{"formula": "C", "sg": "Fd-3m", "case": "B on C's site next to S on C's site, charge 0, spin 1/2, about Cs symmetry, nucleus: C with 3 C at 1.52 to 1.54 Å and 1 B at 1.55 Å, 2.53 Å from the atom with the most spin", "xc": "r2SCAN on HSE06 geometries", "Voronoi spin population of the atom [electrons]": 0.024}
{"formula": "amorphous InGaZnO_x (In/Ga/Zn molar ratio 3/2/1)", "case": "O atom (neighbours Ga at 1.89 Å (which has 4 O), In at 2.25 Å (5 O), In at 2.35 Å (6 O), In at 2.36 Å (5 O); 2.48 Å from the defect) at an O vacancy holding one H (charge +1; as H on metal; the missing O was bonded to 4 In; nearest metals In at 2.0 Å, In at 2.2 Å, In at 2.2 Å, In at 2.3 Å and Ga at 3.3 Å)", "xc": "LAK ΔSCF on r2SCAN geometries", "remark": "not checked against measurements; a learned potential made the glass; without the cell's charged background, about 0.2 eV higher per unit of positive charge", "ΔBE(O 1s) relative to the O mean in the defect-free film [eV]": -0.09}
{"formula": "a-GeSe", "case": "reaction Ge-Ge + H2O → Ge-OH + H-Ge of one molecule with one Ge-Ge bond, at one 2.65 Å bond picked for a low transition state, with the attacked Ge bonded to 2 Se and 2 Ge, and the leaving Ge to 2 Se and 2 Ge at angles of 99°, 108° and 140° to the bond, before the molecule comes", "xc": "r2SCAN+rVV10", "remark": "a learned potential made the glass", "Bader charge on Ge at the site of attack [e]": 0.50, "QTAIM charge of the leaving Ge atom [e]": 0.47}
{"formula": "amorphous gallium zinc oxide with an atomic Ga:Zn ratio of 2:1", "case": "Ga atom (bonded to 4 O; 3.80 Å from the defect) at interstitial H (charge -1; as H on metal; nearest metals Zn at 1.6 Å, Ga at 1.9 Å, Ga at 2.9 Å, Ga at 2.9 Å and Ga at 3.0 Å)", "xc": "HSE06 on r2SCAN geometries", "remark": "such values missed their lab check; a learned potential made the glass; usually not the lowest form at this charge", "⁷¹Ga QCC (C_Q) [MHz]": 18.4}
{"formula": "amorphous In-Ga-Zn oxide (In:Ga:Zn = 2:1:1)", "case": "O atom (bonded to 3 In and 1 Ga; 2.65 Å from the defect) at an O vacancy holding two H (charge +2; as one H on metal and a hydroxyl; the missing O was bonded to 1 In, 2 Ga and 1 Zn; nearest metals Ga at 1.7 Å, Zn at 2.0 Å, In at 2.2 Å, Ga at 2.9 Å and In at 3.8 Å)", "xc": "HSE06 on r2SCAN geometries", "remark": "such values missed their lab check; a learned potential made the glass", "¹⁷O quadrupole coupling C_Q (eQV_zz/h) [MHz]": 1.82}
{"formula": "α-cristobalite SiO2(101) with 4.9 single silanols per nm²", "case": "N atom (bonded to 2 C and Al; accepting an H bond from O; one of 3 alike) of intact adsorbed Al(NEt2)3, coverage 0.61 per nm²", "xc": "HSE06 ΔSCF on r2SCAN+rVV10 geometries", "remark": "its lab check passed, but had no case like this; at best metastable, as a reacted form is lower", "N 1s binding energy (referenced to the vacuum level of the adsorbate-free surface, calibrated to one measured line) [eV]": 403.09}
{"formula": "the reaction CH3CH2OH* → CH2CH2OH* + H* on Ru(0001) precovered with 2.9 tmm per nm²", "case": "1.02 nm² cell, tmm: trimethylenemethane", "xc": "optB88-vdW//rev-vdW-DF2", "remark": "not checked against measurements", "reaction energy E_rxn, non-interacting separate adsorbates [eV]": 0.68}
{"formula": "bond-breaking step N2O* → N2* + oxygen adatom on molybdenum (110) with a preadsorbed CO density of 10.7 nm⁻²", "case": "in-plane cell area 1.12 nm²", "xc": "r2SCAN+rVV10//rev-vdW-DF2", "remark": "not checked against measurements; an adsorbed state may be short-lived; the layer rearranges into a higher form than its reference, and a lower one may exist", "reaction energy E_rxn, non-interacting separate adsorbates [eV]": -2.81}